4H-SiC, Li replacing C, 4H, C(k) site, q = -1, off-center Li (vacancy-interstitial-like), no phonon-carrier scattering, n_def = 1×10²⁰ cm⁻³, orientational average by HSE06 (partly with r2SCAN force constants) + T-matrix and Boltzmann transport (remark: the same calculation in r2SCAN missed its lab check on dopants that give free carriers; the defect's scattering is probably a little low; from a small supercell, whose images affect the defect strongly) -> phononic thermal conductivity kph at 200 K 363 W/(m·K), phononic thermal conductivity kph at 400 K 152 W/(m·K), phononic thermal conductivity kph at 600 K 103 W/(m·K)
beta-Si₃N₄ (P6₃/m, No. 176), O replacing N, isotropic average, 1 × 10²⁰ cm⁻³ defects of charge +1 at the N(2c) site on the C3 axis, excluding scattering by free carriers by HSE06 (partly with r2SCAN force constants) + T-matrix and Boltzmann transport (remark: the same calculation in r2SCAN missed its lab check on dopants that give free carriers; the defect's scattering is probably a little low; this method makes the pure crystal's conductivity far too high) -> phononic thermal conductivity kph at 200 K 330 W/(m·K), phononic thermal conductivity kph at 400 K 127 W/(m·K), phononic thermal conductivity kph at 600 K 77.0 W/(m·K)
BN (F-43m), P on N's site, neutral, 1e20 defects/cm³ by HSE06 (partly with r2SCAN force constants) + T-matrix and Boltzmann transport (remark: the same calculation in r2SCAN missed its lab check) -> phononic thermal conductivity kph at 200 K 1150 W/(m·K), phononic thermal conductivity kph at 400 K 421 W/(m·K), phononic thermal conductivity kph at 600 K 320 W/(m·K)
wurtzite ZnO (P6₃mc, No. 186), Li in an interstitial position, defect charge +1, conc. 1E20 cm-3, w/o free-carrier scattering, directional avg. by r2SCAN + T-matrix and Boltzmann transport (remark: this method missed its lab check on dopants that give free carriers; the defect's scattering is probably a little low) -> phononic thermal conductivity kph at 200 K 56.8 W/(m·K), phononic thermal conductivity kph at 400 K 27.0 W/(m·K), phononic thermal conductivity kph at 600 K 17.2 W/(m·K)
zinc-blende GaAs (F-43m), B on Ga's site, neutral, 1e20 defects/cm³ by PBEsol (partly with r2SCAN force constants) + T-matrix and Boltzmann transport (remark: the same calculation in r2SCAN missed its lab check) -> phononic thermal conductivity kph at 200 K 39.4 W/(m·K), phononic thermal conductivity kph at 400 K 20.4 W/(m·K), phononic thermal conductivity kph at 600 K 13.5 W/(m·K)
wurtzite GaN, As replacing Ga, charge state 0, defect concentration 1×10²⁰ cm⁻³, orientational average by HSE06 (partly with r2SCAN force constants) + T-matrix and Boltzmann transport (remark: the same calculation in r2SCAN missed its lab check) -> phononic thermal conductivity kph at 200 K 174 W/(m·K), phononic thermal conductivity kph at 400 K 91.5 W/(m·K), phononic thermal conductivity kph at 600 K 65.2 W/(m·K)
rutile SnO2 (P42/mnm), averaged over directions by PBEsol (partly with r2SCAN force constants) + Boltzmann transport (3- and 4-phonon and isotope scattering) (remark: not checked against measurements) -> phononic thermal conductivity kph at 200 K 64.9 W/(m·K), phononic thermal conductivity kph at room temperature 38.4 W/(m·K), phononic thermal conductivity kph at 400 K 26.9 W/(m·K), phononic thermal conductivity kph at 600 K 16.8 W/(m·K) [experimental value: thermal conductivity 0.29 W/(cm K)]
cubic diamond (C), substitutional La, net charge -1 per defect, number density 1 x 10^20/cm^3, scattering by free charge carriers excluded by HSE06 (partly with r2SCAN force constants) + T-matrix and Boltzmann transport (remark: the same calculation in r2SCAN missed its lab check on dopants that give free carriers; from a small supercell, whose images affect the defect strongly) -> phononic thermal conductivity kph at 200 K 498 W/(m·K), phononic thermal conductivity kph at 400 K 401 W/(m·K), phononic thermal conductivity kph at 600 K 374 W/(m·K)
zinc-blende InP (F-43m), interstitial Li, charge +1, no free-carrier scattering, 1e20 defects/cm³ by HSE06 (partly with r2SCAN force constants) + T-matrix and Boltzmann transport (remark: the same calculation in r2SCAN missed its lab check on dopants that give free carriers; the defect's scattering is probably a little low) -> phononic thermal conductivity kph at 200 K 71.9 W/(m·K), phononic thermal conductivity kph at 400 K 35.5 W/(m·K), phononic thermal conductivity kph at 600 K 22.6 W/(m·K)
zinc-blende BP (F-43m, No. 216), Ga replacing B, neutral charge state, defect density 1×10²⁰ cm⁻³ by PBEsol (partly with r2SCAN force constants) + T-matrix and Boltzmann transport (remark: the same calculation in r2SCAN missed its lab check) -> phononic thermal conductivity kph at 200 K 267 W/(m·K), phononic thermal conductivity kph at 400 K 128 W/(m·K), phononic thermal conductivity kph at 600 K 90.3 W/(m·K)
zinc-blende Ge₀.₅Si₀.₅, B replacing Ge, ordered structure, -1 charge state, defect concentration 1×10²⁰ cm⁻³, electron-phonon scattering neglected by PBEsol (partly with r2SCAN force constants) + T-matrix and Boltzmann transport (remark: the same calculation in r2SCAN missed its lab check on dopants that give free carriers; the real, disordered material conducts heat much less well) -> phononic thermal conductivity kph at 200 K 96.8 W/(m·K), phononic thermal conductivity kph at 400 K 51.8 W/(m·K), phononic thermal conductivity kph at 600 K 35.7 W/(m·K)
α-Ga₂O₃ (R-3c, No. 167), F replacing O, defect charge +1, conc. 1E20 cm-3, w/o free-carrier scattering, directional avg. by HSE06 (partly with r2SCAN force constants) + T-matrix and Boltzmann transport (remark: the same calculation in r2SCAN missed its lab check on dopants that give free carriers; the defect's scattering is probably a little low) -> phononic thermal conductivity kph at 200 K 23.7 W/(m·K), phononic thermal conductivity kph at 400 K 10.3 W/(m·K), phononic thermal conductivity kph at 600 K 6.80 W/(m·K)
alpha-Al2O3 (R-3c), Si on O's site, charge +4, Si relaxed off the site, like an interstitial beside a vacancy, no free-carrier scattering, 1e20 defects/cm³, averaged over directions by r2SCAN + T-matrix and Boltzmann transport (remark: this method missed its lab check on dopants that give free carriers; the defect's scattering is probably a little low) -> phononic thermal conductivity kph at 200 K 39.4 W/(m·K), phononic thermal conductivity kph at 400 K 19.3 W/(m·K), phononic thermal conductivity kph at 600 K 13.8 W/(m·K)
monoclinic HfO₂, isotropic average by r2SCAN + Boltzmann transport (3- and 4-phonon and isotope scattering) (remark: not checked against measurements; the host's anharmonic force constants fit less well than usual) -> phononic thermal conductivity kph at 200 K 21.7 W/(m·K), phononic thermal conductivity kph at room temperature 13.0 W/(m·K), phononic thermal conductivity kph at 400 K 9.48 W/(m·K), phononic thermal conductivity kph at 600 K 6.29 W/(m·K) [experimental value: thermal conductivity 1.14 W/(m K) (monoclinic)]
cubic AlAs, B replacing Al, neutral charge state, defect density 1×10²⁰ cm⁻³ by HSE06 (partly with r2SCAN force constants) + T-matrix and Boltzmann transport (remark: the same calculation in r2SCAN missed its lab check) -> phononic thermal conductivity kph at 200 K 81.3 W/(m·K), phononic thermal conductivity kph at 400 K 43.2 W/(m·K), phononic thermal conductivity kph at 600 K 29.5 W/(m·K)
rhombohedral ZnInGaO₄ (R3m, No. 160), Sc replacing Zn, modeled as ordered, 1 x 10^20 defects per cm^3 of charge +1, ignoring phonon scattering by free carriers, mean over all directions by HSE06 (partly with r2SCAN force constants) + T-matrix and Boltzmann transport (remark: the same calculation in r2SCAN missed its lab check on dopants that give free carriers; the defect's scattering is probably a little low; the real, disordered material conducts heat much less well) -> phononic thermal conductivity kph at 200 K 41.7 W/(m·K), phononic thermal conductivity kph at 400 K 17.2 W/(m·K), phononic thermal conductivity kph at 600 K 10.8 W/(m·K)
wurtzite BeO (P6₃mc, No. 186), B replacing Be, defect charge -1, B in a relaxed off-site position, scattering by free carriers excluded, 1e20 defects per cm³, mean over crystal directions by r2SCAN + T-matrix and Boltzmann transport (remark: this method missed its lab check on dopants that give free carriers; the defect's scattering is probably a little low) -> phononic thermal conductivity kph at 200 K 174 W/(m·K), phononic thermal conductivity kph at 400 K 113 W/(m·K), phononic thermal conductivity kph at 600 K 84.0 W/(m·K)
ZB InAs, C replacing As, net charge -1 per defect, number density 1 x 10^20/cm^3, scattering by free charge carriers excluded by HSE06 (partly with r2SCAN force constants) + T-matrix and Boltzmann transport (remark: the same calculation in r2SCAN missed its lab check on dopants that give free carriers; the defect's scattering is probably a little low) -> phononic thermal conductivity kph at 200 K 30.2 W/(m·K), phononic thermal conductivity kph at 400 K 15.4 W/(m·K), phononic thermal conductivity kph at 600 K 9.91 W/(m·K)
bixbyite In2O3 (Ia-3), Cl on O's site, charge +1, no free-carrier scattering, 1e20 defects/cm³ by HSE06 (partly with r2SCAN force constants) + T-matrix and Boltzmann transport (remark: the same calculation in r2SCAN missed its lab check on dopants that give free carriers; the defect's scattering is probably a little low) -> phononic thermal conductivity kph at 200 K 18.7 W/(m·K), phononic thermal conductivity kph at 400 K 8.61 W/(m·K), phononic thermal conductivity kph at 600 K 5.90 W/(m·K)
monoclinic ZrO₂ (P2₁/c, No. 14), Sn replacing Zr, charge state 0, defect concentration 1×10²⁰ cm⁻³, orientational average by HSE06 (partly with r2SCAN force constants) + T-matrix and Boltzmann transport (remark: the same calculation in r2SCAN missed its lab check; the host's anharmonic force constants fit less well than usual) -> phononic thermal conductivity kph at 200 K 15.7 W/(m·K), phononic thermal conductivity kph at 400 K 7.69 W/(m·K), phononic thermal conductivity kph at 600 K 5.39 W/(m·K)
wurtzite AlN (P6₃mc, No. 186), O replacing N, defect charge +1, conc. 1E20 cm-3, w/o free-carrier scattering, directional avg. by PBEsol (partly with r2SCAN force constants) + T-matrix and Boltzmann transport (remark: the same calculation in r2SCAN missed its lab check on dopants that give free carriers; the defect's scattering is probably a little low) -> phononic thermal conductivity kph at 200 K 515 W/(m·K), phononic thermal conductivity kph at 400 K 184 W/(m·K), phononic thermal conductivity kph at 600 K 112 W/(m·K)
Si-I, substitutional Ta, q = -1, S = 2/2, without phonon–carrier scattering, n_def = 1×10²⁰ cm⁻³ by PBEsol (partly with r2SCAN force constants) + T-matrix and Boltzmann transport (remark: the same calculation in r2SCAN missed its lab check on dopants that give free carriers; leaves out scattering by the defect's spin or reorientation; from a small supercell, whose images affect the defect strongly) -> phononic thermal conductivity kph at 200 K 58.2 W/(m·K), phononic thermal conductivity kph at 400 K 36.2 W/(m·K), phononic thermal conductivity kph at 600 K 26.8 W/(m·K)
diamond-cubic Ge (Fd-3m), interstitial H, charge -1, no free-carrier scattering, 1e20 defects/cm³ by r2SCAN + T-matrix and Boltzmann transport (remark: this method missed its lab check on dopants that give free carriers) -> phononic thermal conductivity kph at 200 K 64.2 W/(m·K), phononic thermal conductivity kph at 400 K 34.1 W/(m·K), phononic thermal conductivity kph at 600 K 23.3 W/(m·K)
zinc-blende AlP (F-43m), Ga on Al's site, neutral, 1e20 defects/cm³ by HSE06 (partly with r2SCAN force constants) + T-matrix and Boltzmann transport (remark: the same calculation in r2SCAN missed its lab check) -> phononic thermal conductivity kph at 200 K 91.1 W/(m·K), phononic thermal conductivity kph at 400 K 48.0 W/(m·K), phononic thermal conductivity kph at 600 K 32.9 W/(m·K)